Computed values

Task: estimate the rev-vdW-DF2 result for $\mathrm{Cl_{S}}$ (next to 1 Hf and 2 Ta) in triclinic HfTa$_{2}$Pt$_{2}$S$_{10}$ (P$\bar{1}$) (1 in every 20 substituted).
Answer: D(E) averaged from about 0.4 eV below to about 0.4 eV above E$_{F}$ 0.339 states/eV per atom

Task: estimate the HSE result for $\mathrm{Ti_{Ni}}^{0}$ (next to 12 Ni) in cubic TiNi$_{7}$ (Fm$\bar{3}$m) (cell size N$_{atoms}$ = 32).
Answer: D(E) averaged from about 0.4 eV below to about 0.4 eV above E$_{F}$ 0.157 states/eV per atom, spin polarisation of the electronic states near the Fermi level -15.28 %, cell spin magnetic moment 10.62 μB and largest on-site spin moment 1.217 μB

Q: What does vdW-DF3-opt2 give for $\mathrm{Al_{Mo}}$ (site 1 of 2) in δ-MoN (P6$_{3}$mc) (1 in every 16 substituted)?
A: The D(E) averaged from about 0.4 eV below to about 0.4 eV above E$_{F}$ is 0.431 states/eV per atom.

Q: What does GGA-PBEsol give for $\mathrm{Ge_{C}}$ (next to 2 Ta and 4 Ti) in cubic TaTi$_{3}$C$_{4}$ (Pm$\bar{3}$m) (1 in every 16 substituted)?
A: The D(E) averaged from about 0.4 eV below to about 0.4 eV above E$_{F}$ is 0.282 states/eV per atom.

Task: estimate the r2SCAN+rVV10 result for $\mathrm{Re_{Mn}}$ in cubic MnPdCu$_{4}$ (F$\bar{4}$3m) (1 in every 4 substituted).
Answer: D(E) averaged from about 0.4 eV below to about 0.4 eV above E$_{F}$ 0.448 states/eV per atom, spin polarisation of the electronic states near the Fermi level -14.25 %, cell spin magnetic moment 13.52 μB and largest on-site spin moment 4.267 μB

Task: estimate the MS0 result for tetragonal Ca$_{2}$Pt$_{3}$NiSi$_{4}$ (P$\bar{4}$m2).
Answer: D(E) averaged from about 0.4 eV below to about 0.4 eV above E$_{F}$ 0.453 states/eV per atom

Task: estimate the GGA-PBEsol result for monoclinic Ag$_{5}$Cu$_{6}$Al (Cm) (remark: doubtful).
Answer: D(E) averaged from about 0.4 eV below to about 0.4 eV above E$_{F}$ 0.281 states/eV per atom

Q: What does r²SCAN give for cubic Ba$_{3}$CaAu (Pm$\bar{3}$m)?
A: The D(E) averaged from about 0.4 eV below to about 0.4 eV above E$_{F}$ is 1.298 states/eV per atom.

Task: estimate the r²SCAN result for Ti4TaRu3Al2 (P4mm).
Answer: D(E) averaged from about 0.4 eV below to about 0.4 eV above E$_{F}$ 0.849 states/eV per atom

Task: estimate the GGA-PBEsol result for Ga substituting for Co in Fe7Co (Pmmm) (1 in 4).
Answer: D(E) averaged from about 0.4 eV below to about 0.4 eV above E$_{F}$ 0.876 states/eV per atom, spin polarisation of the electronic states near the Fermi level 19.09 %, cell spin magnetic moment 67.44 μB and largest on-site spin moment 2.409 μB

Q: What does GGA-PBEsol give for $\mathrm{Mg_{Pb}}$ in hexagonal Th$_{5}$Pb$_{3}$ (P6$_{3}$/mcm) (1 in every 12 substituted)?
A: The D(E) averaged from about 0.4 eV below to about 0.4 eV above E$_{F}$ is 1.043 states/eV per atom.

Q: What does vdW-DF-cx give for Ta2S (P4/nmm)?
A: The D(E) averaged from about 0.4 eV below to about 0.4 eV above E$_{F}$ is 0.499 states/eV per atom.

Q: What does rev-vdW-DF2 give for $\mathrm{N_{C}}$ in rhombohedral MgHf$_{2}$C (R$\bar{3}$m) (1 in every 13 substituted)?
A: The D(E) averaged from about 0.4 eV below to about 0.4 eV above E$_{F}$ is 0.425 states/eV per atom.

Q: What does r²SCAN give for a neutral La vacancy in LaAl2C2 (P-3m1) (30-atom cell)?
A: The D(E) averaged from about 0.4 eV below to about 0.4 eV above E$_{F}$ is 0.174 states/eV per atom.

Task: estimate the HSE result for $\mathrm{Ag_{Fe}}$ in tetragonal Fe$_{2}$B (I4/mcm) (1 in every 16 substituted).
Answer: D(E) averaged from about 0.4 eV below to about 0.4 eV above E$_{F}$ 0.282 states/eV per atom, spin polarisation of the electronic states near the Fermi level -10.37 %, cell spin magnetic moment 38.9 μB and largest on-site spin moment 2.969 μB

Q: What does TM give for $\mathrm{Pb_{U}}^{0}$ in L12 UPb$_{3}$ (cell size N$_{atoms}$ = 32) (remark: not the ground state)?
A: The D(E) averaged from about 0.4 eV below to about 0.4 eV above E$_{F}$ is 1.833 states/eV per atom, the spin polarisation of the electronic states near the Fermi level is 64.28 %, the cell spin magnetic moment is 19.01 μB and the largest on-site spin moment is 2.522 μB.